DFT results

According to DFT-HSE06, AgMg$_{3}$Ba$_{4}$ (110) (P4/mmm) (14.8-Å-thick slab) (remark: doubtful: it includes the strain energy of another functional's geometry) has an E$_{surf}$ of 0.42 J/m².

At the DFT-r2SCAN level, Sc6P3Sb2Bi (C2/m) shows an electronic DOS in a window of about ±0.4 eV centered on the Fermi energy of 0.240 states/eV per atom.

At the EAM (force field) level, CoFe$_{7}$ (11$\bar{2}$0) (P$\bar{6}$m2) (6.1-Å-thick slab) shows an E$_{surf}$ of 1.71 J/m².

At the TASK level, Ni$_{2}$RhSc$_{4}$ (R$\bar{3}$m) shows an electronic DOS in a window of about ±0.2 eV centered on the Fermi energy of 0.463 states/eV per atom.

At the DFT-r2SCAN level, Ni$_{7}$As$_{2}$Te (100) (I4/mmm) (5.7-Å-thick slab) shows a computed VBM–CBM gap of 0.00 eV.

According to MACE-MPA-0 (machine-learned potential), the (11-20) surface of Ga4AlP3As2 (R3m) (3.9 Å film) has an E$_{surf}$ of 0.62 J/m².

At the HISS level, the neutral Sn vacancy in SnAgMg (I4/mmm) (calculated in a cell of 30 atoms) shows an electronic DOS in a window of about ±0.4 eV centered on the Fermi energy of 0.315 states/eV per atom.

According to SevenNet-l3i5 (machine-learned potential), Cd6SnO8 (Fm-3m) has a bulk modulus K of 112 GPa.

According to r2SCAN+D3(BJ), AlAu$_{3}$Pd$_{4}$ (100) (I4/mmm) (4.1-Å-thick slab) (remark: doubtful: it includes the strain energy of another functional's geometry) has an E$_{surf}$ of 1.74 J/m².

According to SCAN0, monoclinic Ga₆AlInAs₆Sb₂ (No. 6) has a median photon energy of the optical transitions of 5.170 eV.

According to DFT-HSE06, Mg substituting for Co in Co2AlSi2 (P-3m1) (1 in 12) has a substitution energy of 2.38 eV.

According to DFT-PBEsol, Al$_{3}$Pd$_{2}$Co (101) (P4/mmm) (11.1-Å-thick slab) has a net spin moment of 0.00 μ_B/atom.

According to HSE12s, BiZrHfSb (11$\bar{2}$0) (P$\bar{3}$m1) (10.3-Å-thick slab) has an E$_{vac}$ − E$_{F}$ of 3.97 eV.

According to HISS+SOC, neutral Te on the Zn site in ZnCdTe$_{2}$ (P3m1) (calculated in a cell of 36 atoms) has a computed largest gap near E$_{F}$ of 1.463 eV and a computed energy separation between the highest filled and lowest empty states of 1.463 eV.

According to DFT-PBEsol, neutral Pt on the Pd site in a sheet of PdPt$_{3}$Se$_{8}$ (vs. pure elements, 48 atoms/cell) has a formation energy E$_{f}$ of -0.39 eV.

According to DFT-HSE06, neutral Hf on the Ta site (site 2 of 3) in Ta$_{5}$HfC$_{6}$ (P4/mmm) (calculated in a cell of 48 atoms) has an electronic DOS in a window of about ±0.4 eV centered on the Fermi energy of 0.242 states/eV per atom.

According to v2-sregTM, a Bi dopant on a Re site (site 1 of 2) in ReMoS$_{2}$Te$_{2}$ (P3m1) (substitution level 1/6) has an electronic DOS in a window of about ±0.4 eV centered on the Fermi energy of 0.417 states/eV per atom.

According to PET-MAD-S 1.6+D3(BJ) (machine-learned potential), the neutral S vacancy (site 2 of 6) in Sn$_{5}$S$_{6}$Se$_{4}$ (P3m1) (vs. pure elements, 45 atoms/cell) has a formation energy E$_{f}$ of 1.73 eV.

At the DFT-HSE06 level, a (10$\bar{1}$1) slab of SnFe$_{3}$Ge (≈8-Å-thick layer with the outermost Fe substituted by Ru, indices in the ordered crystal's lattice basis) (remark: doubtful) shows an E$_{vac}$ − E$_{F}$ of 4.62 eV.

According to DFT-HSE06, Nb substituting for Ta in LaTaO4 (Cmc21) (1 in 4) has a computed largest gap near E$_{F}$ of 4.812 eV and a computed energy separation between the highest filled and lowest empty states of 4.812 eV.

At the DFT-r2SCAN level, ZrPtGe (P63mc) shows an electronic DOS in a window of about ±0.2 eV centered on the Fermi energy of 0.237 states/eV per atom.

According to DFT-HSE06, In2AlAs3 (P21) has a computed largest gap near E$_{F}$ of 1.134 eV and a computed energy separation between the highest filled and lowest empty states of 1.134 eV.

According to r2SCAN+rVV10, BiMnSe$_{2}$Br (010) (Pnma) (8.0-Å-thick slab) (remark: not the ground state; doubtful: it includes the strain energy of another functional's geometry) has an E$_{surf}$ of 0.49 J/m².

According to DFT-HSE06, SnMg$_{4}$S$_{3}$Te$_{2}$ (Cm) has a strong-absorption edge at α = 10 × 10⁴ cm⁻¹ of 2.423 eV, a power reflection coefficient at 589 nm of 30.30 %, a refractive index at 589 nm of 3.449, an optical extinction coefficient at a wavelength of 589 nm of 0.009, a refractive index at 193 nm of 2.217 and an optical extinction coefficient at a wavelength of 193 nm of 2.161.